{"compound": "AlSb (aluminum antimonide)", "space_group": "F-43m", "system": "Ag_{i} defect", "method": "r²SCAN+rVV10", "remark": "this charge state isn't settled", "closest silver–aluminum distance, charge state 0 [angstrom]": 2.69}